amorphous InGaZnO4, O atom (bonded to 1 Ga and 2 Zn; 3.50 Å from the defect) at interstitial H (charge +1; as a hydroxyl; nearest metals Ga at 2.5 Å, Zn at 2.5 Å, Zn at 2.7 Å, Ga at 2.8 Å and Ga at 3.0 Å) / r2SCAN (remark: such values missed their lab check; a learned potential made the glass; includes a lasting rearrangement of the glass) / ¹⁷O quadrupolar coupling constant C_Q: -2.93 MHz / EFG asymmetry parameter η: 0.87
near-interface H_i at the GaN(0001)/Al₂O₃ interface, 5.1 Å into the GaN from interface 2, the N face, (000-1), of GaN against Al2O3, bonded to 1 N at charge +1, bonded to 3 Ga at charge -1 / HSE06 (remark: one site in one model; a metastable level; this method missed its lab check) / Franck–Condon (vertical) charge transition level, 0 → -1, above the GaN valence band edge: 3.06 eV / Franck-Condon relaxation energy in charge state -1 after the vertical transition from 0: 1.12 eV / Franck–Condon (vertical) charge transition level, -1 → 0, above the GaN valence band edge: 1.04 eV / Franck-Condon relaxation energy in charge state 0 after the vertical transition from -1: 0.91 eV / ΔQ between the relaxed geometries of charge states 0 and -1: 2.2 amu^½ Å
wurtzite Zn₀.₆₇Mg₀.₃₃O with Li on 4.17% of the cation sites and compensating vacancies on 2.08% of the O sites, stress-free, one quasi-random Zn30Mg16Li2O47 cell / LDA (remark: not checked against measurements) / ε11^S (static, ⊥ c): 7.37 / ε∥(0) for E ∥ c at fixed strain: 8.54
gas-phase reaction HfCl3(SMe) → HfCl3 + SMe / PBE0-D3(BJ) (remark: not checked against measurements) / BDE at 298 K: 364.6 kJ mol⁻¹ / ΔrS(298 K, 1 bar): 158 J/(mol K)